According to LAK ΔSCF on r2SCAN geometries, the nearest metal to an H on metal at an O vacancy holding one H (charge +1) in amorphous In-Zn mixed oxide with a molar In-to-Zn ratio of 5:1 (remark: not checked against measurements; a learned potential made the glass; without the cell's charged background, about 0.2 eV higher per unit of positive charge) has an In 3d binding energy minus its mean value in the defect-free film (averaged over 4 In sites) of 0.23 eV, a minimum In 3d core-level binding-energy shift over 4 In sites (relative to the In mean in the defect-free film) of -0.28 eV and a maximum ΔE_B(In 3d) over 4 In-occupied sites, referenced to the mean for In in the defect-free film of 0.43 eV. According to HSE06 ΔSCF on r2SCAN geometries, an In atom (with a share of the trapped electrons; neighbours O at 2.12, 2.23 and 2.30 Å; nearest metal In at 2.99 Å; 3.58 Å from the defect) at an O vacancy holding one H (charge -1; as H on metal; the missing O was bonded to 1 In, 1 Ga and 2 Zn; nearest metals Ga at 1.7 Å, Zn at 2.1 Å, In at 2.5 Å, Zn at 2.9 Å and Zn at 3.5 Å) in amorphous InGaZnO_x (In/Ga/Zn molar ratio 4/2/3) (remark: not checked against measurements; a learned potential made the glass; it may ionize in a larger cell; metals trap two of the electrons, and in HSE06 such forms are almost never as stable as charge +1; without the cell's charged background, about 0.2 eV higher per unit of positive charge) has an E_B(In 3d) − ⟨E_B(In 3d, defect-free film)⟩ of -0.30 eV. At the HSE06 ΔSCF on r2SCAN geometries level, an In atom (with a share of the trapped electrons; neighbours O at 2.07, 2.12, 2.32 and 2.51 Å; nearest metal In at 2.74 Å; 2.64 Å from the defect) at interstitial H (charge -1; as a hydroxyl; nearest metals In at 2.6 Å, Ga at 2.7 Å, In at 2.8 Å, In at 2.9 Å and In at 2.9 Å) in amorphous InGaZnO_x (In/Ga/Zn molar ratio 2/2/1) (remark: not checked against measurements; a learned potential made the glass; the structure isn't a minimum in HSE06; metals trap two of the electrons, and in HSE06 such forms are almost never as stable as charge +1; includes a lasting rearrangement of the glass; without the cell's charged background, about 0.2 eV higher per unit of positive charge) shows an E_B(In 3d) − ⟨E_B(In 3d, defect-free film)⟩ of -0.61 eV. According to HSE06 ΔSCF on r2SCAN geometries, an In atom (with a share of the trapped electrons; neighbours O at 2.13, 2.13, 2.27, 2.48 and 2.59 Å; nearest metal Zn at 2.86 Å; 4.5 Å from the defect) at interstitial H (charge -1; as a hydroxyl; nearest metals Zn at 2.4 Å, Ga at 2.5 Å, Ga at 2.6 Å, In at 2.8 Å and Ga at 2.8 Å) in amorphous InGaZnO_x (In/Ga/Zn molar ratio 2/1/2) (remark: not checked against measurements; a learned potential made the glass; the structure isn't a minimum in HSE06; it may ionize in a larger cell; metals trap two of the electrons, and in HSE06 such forms are almost never as stable as charge +1; includes a lasting rearrangement of the glass; without the cell's charged background, about 0.2 eV higher per unit of positive charge) has an E_B(In 3d) − ⟨E_B(In 3d, defect-free film)⟩ of -0.62 eV. At the HSE06 ΔSCF on r2SCAN geometries level, Li on In's site in bixbyite In2O3 (space group Ia-3) (charge -2, on the In site with 6 O at 2.13 to 2.23 Å, atom: In with 6 O at 2.12 to 2.23 Å, 3.4 Å from the defect) (remark: such values missed their lab check, which had only other elements) shows an In 3d XPS chemical shift vs. the equivalent site in the defect-free crystal of -0.89 eV and an In 3d XPS chemical shift vs. the mean of all indium sites in the defect-free crystal of -0.93 eV. According to HSE06 ΔSCF on r2SCAN geometries, an In atom (with a share of the trapped electrons; neighbours O at 2.11, 2.19, 2.34 and 2.43 Å; H at 2.22 Å; nearest metal Ga at 2.60 Å; 2.13 Å from the defect) at an O vacancy holding one H (charge -1; as H on metal; the missing O was bonded to 1 In, 1 Ga and 1 Zn; nearest metals Ga at 1.7 Å, In at 2.1 Å, Zn at 2.5 Å, Ga at 2.9 Å and Ga at 3.1 Å) in amorphous InGaZnO_x (In/Ga/Zn molar ratio 1/2/1) (remark: not checked against measurements; a learned potential made the glass; it may ionize in a larger cell; metals trap two of the electrons, and in HSE06 such forms are almost never as stable as charge +1; without the cell's charged background, about 0.2 eV higher per unit of positive charge) has an E_B(In 3d) − ⟨E_B(In 3d, defect-free film)⟩ of -0.69 eV. According to r2SCAN ΔSCF on HSE06 geometries, an In atom (bonded to 5 O at 2.08 to 2.20 Å; 2.2 Å from the defect's centre; 2.4 Å into the amorphous In3GaZn2O8 from the interface) at an O vacancy (charge 0; 1.6 Å into the amorphous In3GaZn2O8 from the interface) in a stack of amorphous HfO2 on amorphous In3GaZn2O8 (remark: atoms' shifts narrowly missed their lab check; one small model of the interface) has an In 3d core-level shift with respect to the mean binding energy in the interior of a-In3GaZn2O8 without the defect of -0.33 eV. At the LAK ΔSCF on r2SCAN geometries level, an In atom (with a share of the trapped electrons; neighbours O at 2.20 and 2.35 Å; nearest metal Zn at 3.32 Å; 3.19 Å from the defect) at interstitial H (charge -1; as a hydroxyl; nearest metals Ga at 2.5 Å, Zn at 2.5 Å, Ga at 2.9 Å, Zn at 2.9 Å and Zn at 3.2 Å) in low-density non-crystalline InGaZnO4 (mass density 4.75 g/cm³) (remark: not checked against measurements; a learned potential made the glass; metals trap two of the electrons, and in HSE06 such forms are almost never as stable as charge +1; includes a lasting rearrangement of the glass; without the cell's charged background, about 0.2 eV higher per unit of positive charge) shows an E_B(In 3d) − ⟨E_B(In 3d, defect-free film)⟩ of -0.21 eV. At the r2SCAN ΔSCF level, an In atom (with a share of the trapped electrons; neighbours O at 2.10, 2.17, 2.19 and 2.23 Å; nearest metal In at 2.88 Å; 3.65 Å from the defect) at interstitial H (charge -1; as a hydroxyl; nearest metals Zn at 2.3 Å, Zn at 2.3 Å, Zn at 2.4 Å, Zn at 2.5 Å and Zn at 2.7 Å) in amorphous In-Zn oxide (In:Zn = 1:3) (remark: not checked against measurements; a learned potential made the glass; it may ionize in a larger cell; metals trap two of the electrons, and in HSE06 such forms are almost never as stable as charge +1; includes a lasting rearrangement of the glass; without the cell's charged background, about 0.2 eV higher per unit of positive charge) shows an E_B(In 3d) − ⟨E_B(In 3d, defect-free film)⟩ of -0.39 eV. According to LAK ΔSCF on r2SCAN geometries, an In atom (neighbours O at 2.05, 2.13, 2.14, 2.25, 2.31 and 2.31 Å; nearest metal Ga at 3.14 Å) in amorphous In-Ga oxide (In:Ga = 3:1) (defect-free, quenched sample 1) (remark: not checked against measurements; a learned potential made the glass) has an E_B(In 3d) − ⟨E_B(In 3d, defect-free film)⟩ of 0.22 eV. At the LAK ΔSCF on r2SCAN geometries level, an In atom (with a share of the trapped electrons; neighbours O at 2.11, 2.24, 2.30 and 2.32 Å; nearest metal Zn at 2.89 Å; 1.76 Å from the defect) at an O vacancy (charge 0; the missing O was bonded to 1 In, 1 Ga and 1 Zn; nearest metals Ga at 1.7 Å, In at 1.8 Å, Zn at 2.5 Å, Zn at 3.3 Å and Zn at 3.5 Å) in amorphous InGaZnO_x (In/Ga/Zn molar ratio 1/3/6) (remark: not checked against measurements; a learned potential made the glass) shows an E_B(In 3d) − ⟨E_B(In 3d, defect-free film)⟩ of -0.20 eV. According to HSE06 ΔSCF on r2SCAN geometries, an In atom (with a share of the trapped electrons; neighbours O at 2.22, 2.33 and 2.38 Å; nearest metal Zn at 3.20 Å; 1.74 Å from the defect) at an O vacancy (charge 0; the missing O was bonded to 2 In and 1 Zn; nearest metals In at 1.7 Å, Zn at 2.0 Å, In at 2.2 Å, In at 3.1 Å and Zn at 3.8 Å) in amorphous In-Zn mixed oxide with a molar In-to-Zn ratio of 1:1 (remark: not checked against measurements; a learned potential made the glass) has an E_B(In 3d) − ⟨E_B(In 3d, defect-free film)⟩ of -0.18 eV. According to r2SCAN ΔSCF, an In atom (neighbours O at 2.05, 2.12, 2.17, 2.17 and 2.20 Å; nearest metal Zn at 2.96 Å; 2.46 Å from the defect) at an O vacancy (charge +2; the missing O was bonded to 3 In; nearest metals In at 2.3 Å, In at 2.5 Å, In at 3.0 Å, In at 3.2 Å and In at 3.3 Å) in amorphous InGaZnO_x (In/Ga/Zn molar ratio 5/1/6) (remark: not checked against measurements; a learned potential made the glass; includes a lasting rearrangement of the glass; without the cell's charged background, about 0.2 eV higher per unit of positive charge) has an E_B(In 3d) − ⟨E_B(In 3d, defect-free film)⟩ of 0.31 eV. According to r2SCAN ΔSCF, a vacancy of As next to a vacancy of Ga in CuAu-I ordered InGaAs2 (space group P-4m2) (In and Ga in alternate (001) planes (the real alloy is mostly random), charge -2, atom: In with 3 As at 2.69 to 2.76 Å and 1 In at 3.02 Å, 2.1 Å from the defect) (remark: such values missed their lab check, which had only other elements; one k-point can split like atoms by about 0.3 eV) has an In 3d core-level shift relative to the perfect crystal of -0.41 eV, an In 3d BE shift due to initial-state effects, relative to the perfect lattice of -0.31 eV and a final-state contribution to the In 3d core-level shift relative to the perfect crystal of -0.10 eV. At the r2SCAN ΔSCF level, an In atom (with a share of the trapped electrons; neighbours O at 2.08, 2.14 and 2.16 Å; nearest metal In at 2.73 Å; 2.53 Å from the defect) at interstitial H (charge -1; as a hydroxyl; nearest metals Ga at 2.3 Å, In at 2.5 Å, In at 2.8 Å, In at 3.1 Å and In at 3.4 Å) in amorphous In-Ga mixed oxide with a molar In-to-Ga ratio of 1:1 (remark: not checked against measurements; a learned potential made the glass; metals trap two of the electrons, and in HSE06 such forms are almost never as stable as charge +1; includes a lasting rearrangement of the glass; without the cell's charged background, about 0.2 eV higher per unit of positive charge) shows an E_B(In 3d) − ⟨E_B(In 3d, defect-free film)⟩ of -0.79 eV. At the HSE06 ΔSCF on r2SCAN geometries level, an In atom (neighbours O at 2.13, 2.19, 2.21 and 2.33 Å; H at 1.80 Å; nearest metal Zn at 3.07 Å; 1.8 Å from the defect) at interstitial H (charge -1; as H on metal; nearest metals In at 1.8 Å, In at 2.0 Å, Zn at 3.0 Å, Zn at 3.0 Å and Zn at 3.2 Å) in amorphous In-Ga-Zn oxide (In:Ga:Zn = 1:1:4) (remark: not checked against measurements; a learned potential made the glass; usually not the lowest form at this charge; includes a lasting rearrangement of the glass; without the cell's charged background, about 0.2 eV higher per unit of positive charge) shows an E_B(In 3d) − ⟨E_B(In 3d, defect-free film)⟩ of 0.23 eV.